Calculated properties

| Compound | Symmetry | Method | Remark | Mixing energy relative to Zr6C3O2 and Hf6C3O2 in the C2/m structure [meV atom⁻¹] |
|---|---|---|---|---|
| Hf4Zr2C3O2 | C2 | SCAN+rVV10 | doubtful: it includes the strain energy of another functional's geometry | -0.016 |